ordered Rb$_{0.5}$K$_{2.5}$As (11$\bar{2}$0) in P3m1, #156, 14.4 Å slab
functional: DFT-HSE06
theoretical smallest direct gap: 0.339 eV

magnesium zinc oxide Mg$_{2}$ZnO$_{3}$ in Ama2, #40, (0 1 0) facet, 11.9 Å slab
functional: r2SCAN+D3(BJ)-ATM
theoretical smallest direct gap: 2.586 eV

magnesium sulfide MgS in P4$_{2}$/mnm, #136, (1 0 1) facet, 10.5 Å slab
functional: HSE12
theoretical smallest direct gap: 4.481 eV

KPF6 in R-3, (11-20) surface, 7.3 Å film
functional: r2SCAN+D3(BJ)-ATM
theoretical smallest direct gap: 8.637 eV

MgBeSe2 in I-42d, (110) surface, 8.0 Å film
functional: DFT (LDA)
theoretical smallest direct gap: 2.960 eV

thallium cadmium indium bromide TlCdInBr$_{6}$ in P312, #149, (11$\bar{2}$0) facet, 14.0 Å slab
functional: HISS
theoretical smallest direct gap: 4.292 eV

Mg2Zn2Se3Te in Cm, (010) surface, 8.3 Å film
functional: DFT-HSE06
theoretical smallest direct gap: 3.164 eV

SnPtO4 in C2/m
functional: HSE06+D3
theoretical smallest direct gap: 3.882 eV

cotunnite PbCl2 in Pnma, (001) surface, 14.9 Å film
functional: GW (G₀W₀@r2SCAN)
theoretical smallest direct gap: 4.768 eV
measured: bulk PbCl2 (orthorhombic, Pnma): band gap = 4.86 eV (5 K, from n=1 and n=2 excitons, assumed hydrogenic, exciton series)

magnesium mercury telluride MgHg$_{2}$Te$_{3}$ in Cc, #9, (0 1 0) facet, 13.7 Å slab
functional: DFT-HSE06
theoretical smallest direct gap: 1.514 eV

lithium gold carbide LiAuC$_{2}$ in P$\bar{6}$m2, #187, (11$\bar{2}$0) facet, 5.6 Å slab
functional: DFT-HSE06
theoretical smallest direct gap: 2.546 eV

H$_{2}$Cd$_{2}$O$_{3}$ in P$\bar{3}$m1, #164, freestanding sheet, 2L
functional: GW (G₀W₀@PBE)
theoretical smallest direct gap: 2.190 eV

Ga$_{3}$InP$_{3}$As (11$\bar{2}$0) in R3m, #160, 9.9 Å slab
functional: DFT-HSE06
theoretical smallest direct gap: 1.869 eV

CaBa$_{2}$TeO$_{6}$ (1 1 0) in Fm$\bar{3}$m, #225, 8.9 Å slab
functional: DFT-r2SCAN
theoretical smallest direct gap: 2.817 eV

cesium copper selenide CsCuSe in Cmcm, #63
functional: DFT-HSE06
theoretical smallest direct gap: 2.773 eV
hole conductivity effective mass (directional harmonic mean): 0.698 m_0

sodium silver thallium selenide NaAg$_{2}$TlSe$_{2}$ in P$\bar{3}$m1, #164, (11$\bar{2}$0) facet, 11.1 Å slab
functional: DFT-HSE06
theoretical smallest direct gap: 1.216 eV

ordered Ga$_{0.75}$Al$_{0.25}$As (11$\bar{2}$0) in P3m1, #156, 6.0 Å slab
functional: PBE0@PBE
theoretical smallest direct gap: 2.247 eV
measured: Ga0.75Al0.25As (alloy, F-43m): band gap = 1.81 eV (film, 300 K, direct, reflectivity)

gold indium telluride AuInTe$_{2}$ in I$\bar{4}$2m, #121, (0 0 1) facet, 13.8 Å slab
functional: DFT-HSE06
theoretical smallest direct gap: 2.174 eV

ordered In$_{0.25}$Al$_{0.75}$P (0 1 0) in Cm, #8, 9.8 Å slab
functional: HISS
theoretical smallest direct gap: 2.952 eV

cesium thallium oxide CsTlO$_{2}$ in R$\bar{3}$m, #166, (11$\bar{2}$0) facet, 7.1 Å slab
functional: DFT-r2SCAN
theoretical smallest direct gap: 2.027 eV

Ga$_{2}$In$_{2}$PSb$_{3}$ (11$\bar{2}$0) in P3m1, #156, 10.8 Å slab
functional: HISS+SOC
theoretical smallest direct gap: 1.463 eV

SnZnS2 in Cm, sheet, 1 layer
functional: MS-PBEl
theoretical smallest direct gap: 2.589 eV

LiMgBN2 in I-4m2, (100) surface, 7.6 Å film
functional: DFT-HSE06
theoretical smallest direct gap: 3.634 eV

Bi$_{2}$SO$_{6}$ in C2/c, #15
functional: DFT-HSE06
theoretical smallest direct gap: 4.473 eV